- Sc$_2$V$_3$Rh (R$\bar{3}$m): HSE06 lowest optical phonon at the zone centre (negative if imaginary) 44.24 cm⁻¹
- Bi$_2$SO$_5$ (P1), 5 GPa: HSE06 calculated band gap 3.15 eV
- CuInSi$_2$O$_6$ (R3), (0001) in-plane biaxial strain of +0.5%: PET-MAD-S 1.6+D3(BJ) (machine-learned potential) volume 9.7 Å³ per atom
- HfV2WO10 (P4), at 10 GPa: HSE06 calculated smallest direct gap 2.534 eV, median energy of the optical transitions 7.834 eV
- Ge2HfZrO6 (Pm): PBEsol formation energy -2.56 eV per atom
- KNaSe (P4/nmm): CAM-B3LYP calculated smallest direct gap 5.701 eV
- NbSe$_2$ (P6$_3$/mmc): r2SCAN+rVV10 (remark: doubtful: it includes the strain energy of another functional's geometry) formation energy -0.98 eV per atom
- KIBr$_2$ (R$\bar{3}$m): PBEsol+D3 lowest optical phonon at the zone centre (negative if imaginary) 66.05 cm⁻¹
- Ni$_3$Au$_2$CuSn$_2$ (Pm), under uniaxial strain of -1.2% in the [100] direction: optPBE-vdW density of states within about 0.2 eV of the Fermi level 0.540 states/eV per atom
- Lu$_2$AsBi (P4/nmm): LDA (remark: doubtful: it includes the strain energy of another functional's geometry) formation energy -0.64 eV per atom
- In$_2$Ge$_2$Te$_7$ (Fd$\bar{3}$m): SevenNet-0 (machine-learned potential) volume 31.8 Å³ per atom
- ZrTiPt2Si2 (P-4m2): vdW-DF-cx electron effective mass 0.50 electron masses